{"formula": "wurtzite-phase Al0.67Sc0.33N (0001) layer between two grounded Ti-terminated TiN (111) contacts", "case": "8 cation planes, ordered zigzag-chain alloy, strained rock-salt TiN (film lattice), abrupt monodomain, Mo replacing the metal of the top electrode's first plane, P toward the top interface", "xc": "LDA on r2SCAN+rVV10 geometries", "remark": "not checked against measurements; the electrode is strained by up to 5.6%", "shift of the top interface's electron barrier from the unmodified interface's [eV]": -0.10}